Computed values

monoclinic P21/c ZrO₂ with 6.25% cation-site Ga doping and 1.56% of O sites vacant for charge compensation, epitaxial constraint: polar phase (111), biaxial strain +3%, orientation of lowest energy for this phase, 1 SQS, Zr₃₀Ga₂O₆₃
functional: LDA
remark: not checked against measurements
shortest axis of the pseudocubic unit cell: 4.945 Å
intermediate pseudocubic lattice parameter: 5.101 Å
longest pseudocubic axis: 5.288 Å

a-InGaZnO (In:Ga:Zn = 1:3:6), O atom (bonded to 2 In and 1 Zn; to 1 In, 1 Ga and 2 Zn without the defect; 2.15 Å from the defect) at an O vacancy holding one H (charge +1; as H on metal; the missing O was bonded to 2 In, 1 Ga and 1 Zn; nearest metals In at 1.8 Å, Zn at 2.2 Å, Ga at 2.2 Å, In at 2.5 Å and Zn at 3.4 Å)
functional: HSE06 on r2SCAN geometries
remark: such values missed their lab check; a learned potential made the glass; includes a lasting rearrangement of the glass
¹⁷O C_Q: 5.25 MHz

the reaction SiClCH3* → CH3* + SiCl* on Si-terminated hexagonal MoSi2(10-11)
functional: harmonic transition-state theory on rev-vdW-DF2
remark: this method missed its lab check on barriers
log10 k_f(200 °C) in s⁻¹: 0.4
log10 k_f(300 °C) in s⁻¹: 2.5
log10 k_f(400 °C) in s⁻¹: 4.0
300 °C reverse rate constant per site at unit coverages, log10(k/s⁻¹): 0.9

phenol adsorbed on bare cubic TaN(100), distorted, intact molecule, surface coverage 0.65 nm^-2
functional: vdW-DF2
remark: the thin slab distorts; the surface is metastable, as it has a lower form
min. d(C–Ta), adsorbate C to surface Ta: 2.35 Å

c-BP, Si at an interstitial site, 1E20 defects/cc, defect charge +2, free-carrier scattering off
functional: HSE06 (partly with r2SCAN force constants) + T-matrix and Boltzmann transport
remark: the same calculation in r2SCAN missed its lab check on dopants that give free carriers; from a small supercell, whose images affect the defect strongly; the force constants are rough
κ_L reduction at 300 K: 61 %
additional thermal resistivity at 300 K: 2.9 m K/kW

gas-phase ion-pair formation e⁻ + Mn(MeCp)(CO)2 → Mn(MeCp)(CO)⁻ + CO⁺ + e⁻
functional: r2SCAN-D4//ωB97X-D3(BJ)
remark: not checked against measurements; a ground state's spin is unsure
reaction threshold energy from thermochemistry at 0 K: 14.71 eV

antipolar Pbca Hf₀.₅Zr₀.₅O₂ co-doped with 12.5% Al and 6.25% Si on the cation sublattice and charge-compensated by 3.12% vacancies on the O sublattice, fully relaxed Hf₁₃Zr₁₃Al₄Si₂O₆₂ supercell, one special quasi-random structure
functional: PBEsol
remark: not checked against measurements; the polar phase is strongly distorted
relative energy with respect to the ferroelectric Pca2_1 phase: -16.9 meV per formula unit

single gas-phase pair of neutral F and Y atoms, lowest-energy state found, ratio of the interatomic potential to the unscreened nuclear repulsion
functional: scalar-relativistic r2SCAN
remark: not checked against measurements
screening function at an interatomic distance of 0.45 Å: 0.0873
screening function at an interatomic distance of 0.5 Å: 0.0724
screening function at an interatomic distance of 0.6 Å: 0.0501
screening function at an interatomic distance of 0.7 Å: 0.0335
screening function at an interatomic distance of 0.8 Å: 0.0220
screening function at an interatomic distance of 0.9 Å: 0.0143

baddeleyite-type HfO₂, Na replacing Hf, total magnetization (μB): 3 for q = +2, 2 for q = +1
functional: HISS
remark: the spin is unsure; the same atoms are lower as another defect; the host itself traps this carrier about as well; this method missed its lab check
charge-state transition level (+2/+1) referenced to the VBM: 0.87 eV
charge-state transition level (+2/+1) under the CBM: 5.71 eV

(103) symmetric tilt boundary about the [010] axis in β-phase Sn
functional: RPBE
remark: the same calculation in r2SCAN missed its lab check; may depend on the cell's size; sensitive to the k-points
grain boundary energy per unit area: 0.156 J/m^2

alpha-quartz SiO₂, Fe at an interstitial site, total magnetization (μB): 4 for q = 0, 3 for q = -1
functional: DD-r2SCAN
remark: the carrier changes its orbital on the way; one vibration describes it poorly; from an extrapolated curve; such barriers missed their lab check, and real ones can be far lower
classical electron-capture energy barrier from the crossing of the configuration-coordinate curves, initial charge 0: 0.01 eV

gas-phase dissociation SiMe(SiH3) → SiMe + SiH3
functional: r2SCAN-D4//ωB97X-D3(BJ)
remark: not checked against measurements
bond dissociation energy at 0 K: 2.40 eV

Al2La (space group Fd-3m), Al vacancy
functional: r²SCAN
point-defect relaxation volume from a 192-site supercell calculation: -3.7 Å^3
minimum distance between the vacant lattice site and Al: 2.91 Å

amorphous Al2O3 with 7.2 F per nm², ligand transfer F* + SiHCl(CH3)2 → H* + SiFCl(CH3)2, which hands H to a top Al atom (originally bonded to 2 O and 2 F), 1.11 nm² cell
functional: RPBE//r2SCAN+rVV10
remark: not checked against measurements; one patch of a glass that a learned potential made; the surface is metastable, as it has a lower form
adsorption energy before reaction (negative if bound): -0.05 eV
E_rxn, isolated reactants to isolated products: 0.35 eV
ΔE from separated reactants to adsorbed products, prior to desorption: 0.56 eV
reaction energy of the product desorption step: -0.21 eV

SiH₂I⁺ formation from gas-phase SiH₂I₂ (e⁻ + SiH₂I₂ → SiH₂I⁺ + I + 2e⁻)
functional: CCSD(T)//ωB97X-D3(BJ)
remark: not checked against measurements
reaction threshold energy from thermochemistry at 0 K: 10.62 eV

gas-phase dissociative electron attachment e⁻ + SiMe(NMe2)2 → Si(NMe2)2 + CH3⁻
functional: r2SCAN-D4//ωB97X-D3(BJ)
remark: not checked against measurements
reaction threshold energy from thermochemistry at 0 K: 1.93 eV

a-InGaZnO (In:Ga:Zn = 5:1:6), Zn atom (bonded to 4 O; 3.38 Å from the defect) at an O vacancy holding one H (charge +1; as H on metal; the missing O was bonded to 1 In and 3 Zn; nearest metals Zn at 1.8 Å, In at 2.1 Å, Zn at 2.4 Å, Zn at 2.4 Å and In at 3.6 Å)
functional: r²SCAN
remark: not checked against measurements; a learned potential made the glass; without the cell's charged background, about 0.2 eV higher per unit of positive charge; with the core hole its sign may differ
Zn 1s XPS binding energy shift (initial-state approximation) referenced to the mean of all Zn sites in the defect-free film: 0.01 eV
Zn 1s binding energy shift in the initial-state approximation, relative to the same atom without the defect: 0.02 eV

tetragonal WSi₂ (space group No. 139), interstitial Ta (Taᵢ) diffusion
functional: r²SCAN
remark: not checked against measurements
E_m in the (001) plane: 1.93 eV
upper bound on the barrier to 3D long-range migration, E_m: 4.05 eV
energy cost of the true interstitial over the most stable form, where it replaces a host atom on its site: 0.49 eV
interstitial migration energy E_m along a path that never takes a substitutional site: 1.44 eV

the second intermediate in the aqueous cleavage of the Si-O bond of Si(OH)3-OSi(OH)3 (a cluster model of SiO2) by OH⁻, 6 further explicit waters, etchant at 1 mol/L, associative path; at this point: adduct
functional: ωB97M-V/SMD//B3LYP-D4
Wiberg index of the scissile Si–O bond to the leaving group: 0.64
IAO charge on the central Si atom: 1.86 e
IAO charge on the leaving O: -1.03 e

CuAu-ordered GaAlAs2 (space group P-4m2), Y on Al's site, an ordered alloy, in the growth that favours it most, with chemical potentials relative to the elements of -3.64 eV for Y and -1.25 eV for Al
functional: r2SCAN with HSE06 band edges
remark: not checked against measurements
formation energy at the VBM for charge state 0: 2.26 eV
formation energy at the VBM for charge state -2: 6.84 eV
defect formation energy E^f for a mid-gap Fermi level: 2.26 eV

gas-phase dissociative ionization e⁻ + Rh(MeCp)(cod) → Rh(cod)⁺ + MeCp + 2 e⁻, cod: 1,5-cyclooctadiene
functional: ωB97M-V//ωB97X-D3(BJ)
remark: not checked against measurements
reaction threshold energy from thermochemistry at 0 K: 9.86 eV

monoclinic HfO2(010) between TiN(001) electrodes with 3.7 more O per nm², Hf atom (bonded to 6 O at 2.06 to 2.19 Å; 2.6 Å from the defect's centre; 2.9 Å into the monoclinic HfO2(010) from the electrode's outer plane) at interstitial H (2.2 Å into the monoclinic HfO2(010) from the electrode's outer plane) in a stack
functional: PBEsol ΔSCF on r2SCAN geometries
remark: atoms' shifts narrowly missed their lab check; one small model of the interface; the frozen core made Hf's shifts 21% too large in test molecules
Hf 4f chemical shift relative to the same atom in the absence of the defect: 0.33 eV
contribution of initial-state effects to the hafnium 4f XPS shift compared with the same atom without the defect: 0.36 eV
final-state component of the Hf 4f CLS vs. the same atom in the defect-free cell: -0.03 eV

atomic N adsorbed on a free monolayer of MoS2, coverage 0.72 per nm²
functional: rev-vdW-DF2//r2SCAN+rVV10
remark: not checked against measurements
E_ad (negative values indicate attraction to the surface): -1.46 eV
binding energy relative to ½ N₂ (negative = more stable than ½ N₂): 3.70 eV

a shorted capacitor of polar (Pca21) Hf0.5Zr0.5O2 (001) between VN(110) electrodes, 8 cation planes thick, ordered alloy, rock-salt VN strained to fit the film, single domain, polarization counted from cubic fluorite
functional: PBEsol on r2SCAN+rVV10 geometries
remark: not checked against measurements; the electrode is strained by up to 6.4%; an electrode reconstructed; an interface reacted
E_z in the film (+z along the out-of-plane polarization): -1.6 MV/cm

parallel InSe bilayer along the AbbA BccB → AbbA CaaC sliding path, biaxially strained by +1%, stacking written from the bottom layer up, anion sites capitalized
functional: r2SCAN+rVV10
remark: not checked against measurements
maximum shear stress along the interlayer sliding path: 311 MPa
single-layer 2D elastic constant C11: 56.5 N/m
single-layer 2D elastic constant C12: 15.6 N/m

the reaction H2* → 2 H* on Mo(110) precovered with 2.3 C6H6 per nm², 1.75 nm² cell
functional: harmonic transition-state theory on r2SCAN+rVV10//rev-vdW-DF2
remark: the same calculation in rev-vdW-DF2 missed its lab check on clean surfaces' barriers
300 °C reverse rate constant per site at unit coverages, log10(k/s⁻¹): 4.4
log10 of the reactive sticking probability at 300 °C, assuming no blocking by the layer: 0.0

CH₃CH(CH₃)OH on F/Ir(111) at an F precoverage of 11.6 atoms/nm², surface cell area 1.03 nm²
functional: r2SCAN+rVV10//rev-vdW-DF2
remark: the same calculation in rev-vdW-DF2 missed its lab check on clean surfaces
adsorption energy, with more negative values meaning stronger binding: -2.72 eV
adsorption energy difference from the bare surface (positive if weaker): -1.63 eV

monoclinic (P21/c) Hf0.5Zr0.5O2 with Si on 6.25% of the cation sites, clamped to the polar phase's (001) plane at +3% biaxial strain, in its own lowest orientation, one quasi-random Hf15Zr15Si2O64 cell
functional: r2SCAN+rVV10
effective number of nearest neighbors of O: 3.0
mean bond length around O: 2.079 Å

gas-phase reaction W(PF3)5 → W(PF3)4 + PF3
functional: a collision-limit estimate on r2SCAN-D4//PBE0-D3(BJ)
remark: not checked against measurements
log10 k_∞ (s⁻¹), upper bound, 200 °C: -3.7
log10 k_∞ (s⁻¹), upper bound, 300 °C: 0.1
log10 k_∞ (s⁻¹), upper bound, 400 °C: 2.8

bare amorphous InGaZnO4, etch step *In + *OH + HBr(g) → *In-Br + H2O(g) (HBr turning OH into H2O, with its Br going to In; once the site has reacted with 1 HBr), 1.16 nm² cell
functional: RPBE//r2SCAN+rVV10
remark: not checked against measurements; one patch of a glass that a learned potential made; other bonds change too; the reference surface relaxed to a lower form
E_a,rev (from the adsorbed products): 1.41 eV
overall barrier including desorption (largest rise from any state to a later one): 0.87 eV

bare (100)-oriented TiN relative to amorphous Si₃N₄ with surface group densities of 4.3 nm⁻² for NH₂ and 4.3 nm⁻² for NH, initial uptake of bis(ethylcyclopentadienyl)ruthenium after the inhibitor bis(dimethylamino)dimethylsilane (100 Pa; a layer with a one-molecule gap in each cell wherever it stays), precursor partial pressure 10 Pa
functional: transition-state theory on optB88-vdW//r2SCAN+rVV10 (no better than guessing on published processes)
remark: r2SCAN+rVV10 missed its lab check on sticking probabilities; first steps on ideal surfaces, not a film's selectivity; one patch of a glass that a learned potential made; the limits are for a further step that takes 1 s or no time; the slab has a lower form; this approach missed its lab check on selectivity; uptake on Si3N4 is rough; uptake on TiN(100) is rough
lower limit of the base-10 logarithm of the rate of uptake on TiN(100) relative to that on Si₃N₄ at 350 °C: 9.8
upper limit of log10 of the uptake rate on TiN(100) over that on Si₃N₄ at 350 °C: 11.8

Ta₂O₅ (amorphous), one H2O molecule, at the transition state in the bottleneck of one simulation cell, within a ring of 7 Ta and 7 O, centered 1.98 Å from the nearest atom of the unperturbed glass, shortest contact H···O 1.80 Å
functional: r2SCAN+rVV10
remark: a learned potential made the glass; bonds of the glass change; for the intact gas, which may also react with the glass; one of the path's saddles is unconfirmed, so the barrier may be too low; a lower path may be missing
overall charge on the molecule by Bader partitioning: 0.02 e
maximum intramolecular bond distance: 0.977 Å
maximum atomic displacement of the glass: 0.95 Å
glass-network distortion energy ΔE_dist: 1.17 eV